| crystal | symmetry | system | method | result | measured |
|---|---|---|---|---|---|
| LaNaO6Pb2 | #123 | - | PBEsol | density of states within about 0.2 eV of the Fermi level 0.186 states/eV per atom | - |
| MgRu4Ti3 | #166 | +1% biaxial strain in the (0001) plane | SCAN+rVV10 | density of states within about 0.2 eV of the Fermi level 0.649 states/eV per atom | - |
| Cu4IrZn2 | #160 | - | HSE06 | density of states within about 0.2 eV of the Fermi level 0.295 states/eV per atom | - |
| B2Ta3 | #127 | - | PBEsol | density of states within about 0.2 eV of the Fermi level 0.263 states/eV per atom | - |
| rock salt CTi | #225 | - | r2SCAN | density of states within about 0.2 eV of the Fermi level 0.127 states/eV per atom; shear modulus (Hill average) 193.7 GPa; Young's modulus (Hill average) 466.3 GPa; elastic constant C11 529.9 GPa; elastic constant C12 128.1 GPa; elastic constant C44 189.1 GPa | shear modulus 186 GPa (single crystal, 298 K, carbon-deficient, C/Ti 0.91), Young's modulus 460 GPa (cubic, ceramic, approximate), C11 513 GPa (single crystal, 298 K), C12 113 GPa (cubic, single crystal, 298 K), C44 178 GPa (single crystal, 298 K) |
| Ni3InSnS2 | R-3m | +1.5% biaxial strain in the (0001) plane | HSE06 | density of states within about 0.2 eV of the Fermi level 0.304 states/eV per atom; energy relative to the unstrained cell 3.177 meV/atom; mean in-plane stress, positive in tension 2.054 GPa | - |
| Hf2N5NbTi2 | #166 | - | GAM | density of states within about 0.2 eV of the Fermi level 0.376 states/eV per atom | - |
| FeSmSn | #129 | - | PBEsol+U | density of states within about 0.2 eV of the Fermi level 1.139 states/eV per atom; spin polarisation near the Fermi level -28.62 %; largest spin moment on one atom 5.705 μB | - |
| IrAgCu2Al4 | P3m1 | +1.6% uniaxial strain along [0001] | HSEsol | density of states within about 0.2 eV of the Fermi level 0.188 states/eV per atom | - |
| CaPPd | #194 | -2% biaxial strain in the (10-10) plane | LDA | density of states within about 0.2 eV of the Fermi level 0.641 states/eV per atom | - |
| BaSb | #194 | - | r²SCAN+D4 | density of states within about 0.2 eV of the Fermi level 1.238 states/eV per atom; mean Fermi velocity 3.148 10⁵ m/s; energy relative to the P-62m structure 377.6 meV/atom | - |
| AlGaV6 | #38 | on the lattice of Ta6AlGa | r2SCAN | density of states within about 0.2 eV of the Fermi level 1.067 states/eV per atom | - |
| Au3Ta2 | #139 | - | r²SCAN-L | density of states within about 0.2 eV of the Fermi level 0.595 states/eV per atom | - |
| Hf4IrZn3 | Pmmm | - | HISS | density of states within about 0.2 eV of the Fermi level 0.408 states/eV per atom; shear modulus (Hill average) 60.41 GPa; Young's modulus (Hill average) 158.9 GPa; Poisson's ratio (Hill average) 0.315; longitudinal speed of sound in a polycrystal 4.159 km/s; transverse speed of sound in a polycrystal 2.161 km/s | - |
| Y2Sc2O | P4/mmm | - | r2SCAN | density of states within about 0.2 eV of the Fermi level 1.040 states/eV per atom | - |
| Al2Co4CrFe | #166 | - | PBEsol | density of states within about 0.2 eV of the Fermi level 0.595 states/eV per atom; spin polarisation near the Fermi level 94.40 %; shear modulus (Hill average) 107.0 GPa; Young's modulus (Hill average) 275.9 GPa; elastic constant C11 393.7 GPa; elastic constant C12 146.1 GPa | - |